First-principles data

compound & system & method & remark & saddle-point energy (isolated molecule + pristine glass taken as zero) [eV] \\
\hline
La₂Si₂O₇ glass & reaction La-O + H2 → La-H + H-O of one molecule with one La-O bond, at one 2.36 Å bond picked for a low transition state and for a low product, with the attacked La bonded to 7 O, and the leaving O to 3 La at angles of 109° and 110° to the bond & rev-vdW-DF2 on r²SCAN+rVV10 geometries & barely checked against measurements; a learned potential made the glass; probably about 0.2 eV too low, to judge by coupled cluster on molecules; the search is unsure in glasses with a metal; the attacked bond doesn't fully break & 0.42 \\